First-principles data

compound  space group  case  theory  remark  three-axis-averaged transverse orbital Δρ/ρ(0) at Bℓ = 100 T nm (ℓ the mean free path) [%]  three-axis-averaged transverse orbital Δρ/ρ(0) at Bℓ = 1000 T nm (ℓ the mean free path) [%]  longitudinal orbital magnetoresistance Δρ/ρ at Bℓ = 100 T nm, averaged over three axes [%]  longitudinal orbital magnetoresistance Δρ/ρ at Bℓ = 1000 T nm, averaged over three axes [%]
Ag1 In3 Zr5  P6₃/mcm, no. 193  cell and coordinates from the r²SCAN meta-GGA  PBEsol + Boltzmann transport with a constant mean free path  not checked against measurements  6.1  110  3.6  46
CuAu-type NaBi  -  cell and coordinates from the r²SCAN meta-GGA  LAK + Boltzmann transport with a constant mean free path  not checked against measurements; without dispersion, so weakly bound layers or chains may lie too far apart; the lattice has imaginary phonons at 295 K in one or more functionals  1.5  31  0.36  6.4